{"formula": "Ti2Al3", "case": "(100)-cut slab, ~8 Å slab cut parallel to {110} of the cubic parent structure, with Mg occupying the outermost Al sites", "xc": "r2SCAN", "E_vac − E_F [eV]": 3.41}
{"formula": "RuNi2Cu2Al5", "case": "(110)-cut slab, ~8 Å thick, indexed on the ordered crystal's axes, outermost Al replaced by Ti", "xc": "HSE06", "E_vac − E_F [eV]": 4.29}
{"formula": "AgIn5", "case": "(110)-cut slab, around 9 Å in thickness", "xc": "v2-sregTM", "E_vac − E_F [eV]": 4.07}
{"formula": "BaCo2Ga5", "sg": "No. 71", "case": "(100) face, t_film = 6.1 Å", "xc": "r2SCAN+rVV10", "E_vac − E_F [eV]": 3.61}
{"formula": "LaYAgZn", "sg": "P4mm", "case": "(110) surface, 7.7 Å film", "xc": "r2SCAN+SOC", "E_vac − E_F [eV]": 3.21}
{"formula": "MgSc2Au2", "sg": "No. 127", "case": "(100) face, t_film = 15.3 Å", "xc": "r2SCAN", "E_vac − E_F [eV]": 3.48}
{"formula": "Sr3PdP4", "sg": "No. 71", "case": "(100) face, t_film = 11.5 Å", "xc": "PBEsol", "E_vac − E_F [eV]": 3.43}
{"formula": "LaAuZn2Ge", "sg": "No. 107", "case": "(100) face, t_film = 8.5 Å", "xc": "TM", "E_vac − E_F [eV]": 3.53}
{"formula": "ScZr2Ni2", "sg": "P4/mbm", "case": "(101) surface, 10.4 Å film", "xc": "HSE06", "E_vac − E_F [eV]": 3.47}
{"formula": "WRu2Al", "sg": "No. 225", "case": "(110) face, t_film = 10.7 Å", "xc": "BLYP", "E_vac − E_F [eV]": 4.15}
{"formula": "CoTi2S4", "sg": "No. 12", "case": "(001) face, t_film = 15.3 Å", "xc": "r2SCAN+rVV10", "E_vac − E_F [eV]": 5.12}
{"formula": "Ti2Ga3", "sg": "No. 83", "case": "(110) face, t_film = 17.6 Å", "xc": "r2SCAN+SOC", "E_vac − E_F [eV]": 3.75}
{"formula": "La3Zn2Sn2", "sg": "No. 71", "case": "(100) face, t_film = 8.9 Å", "xc": "optPBE-vdW", "E_vac − E_F [eV]": 3.42}
{"formula": "2H-NbTe2", "sg": "No. 194", "case": "two-dimensional crystal, number of layers: 1", "xc": "LDA", "E_vac − E_F [eV]": 5.26}
{"formula": "Mn3Fe", "sg": "I4/mmm", "case": "(100) surface, 3.5 Å film", "xc": "HSE06", "remark": "doubtful: the cells may differ in a second way, such as a distortion that only some of them made, so their differences needn't come from the stated change", "E_vac − E_F [eV]": 3.57}
{"formula": "TaZn8", "sg": "No. 139", "case": "(100) face, t_film = 8.2 Å", "xc": "r2SCAN", "E_vac − E_F [eV]": 4.22}